Computed values

Within HSE06, MnSbTe₃ [C2/m, monoclinic] is found to have a max. atomic spin moment m_s of 3.857 μ_B.

In the lab, CsH (Fm-3m) shows a band gap of 4.4 eV (at zero pressure). Within PBE0, CsCl-type cesium hydride ([110]–[001] shear strain: +2.25%) is found to have a theoretical direct gap E_g,dir of 4.258 eV.